crystal & symmetry & theory & mean Bader basin volume (Ti) [Å³] & mean Bader basin volume (Ta) [Å³] & mean Bader basin volume (W) [Å³] \\
\hline
Ti2Ta3W2 & C2/m & r²SCAN & 11.0 & 18.9 & 20.2 \\